1. PbFe₂O₄ in I4̄, No. 82: HSE formation energy per atom -1.48 eV/atom
2. t-HfO₂: r²SCAN+rVV10 formation energy per atom -3.82 eV/atom [experiment: HfO2 (monoclinic, P21/c): formation enthalpy -1145 kJ/mol]
3. SeO in P1, No. 1: r²SCAN+rVV10 formation energy per atom -0.52 eV/atom
4. CoPd₁₁Si₆ in Amm2, No. 38: r²SCAN formation energy per atom -0.61 eV/atom
5. Cu₂NbO₃ in Pca2₁, No. 29: r²SCAN formation energy per atom -1.78 eV/atom
6. ZnGa₂TiO₆ in P1, No. 1: r²SCAN formation energy per atom -2.33 eV/atom
7. DyZr3N2 in P2/m: r²SCAN formation energy per atom -1.32 eV/atom
8. δ-AlO(OH) in Pmn2₁, No. 31: HSE formation energy per atom -2.36 eV/atom [experiment: AlO(OH) (boehmite, Cmcm): formation enthalpy -986.8 kJ/mol (298 K)]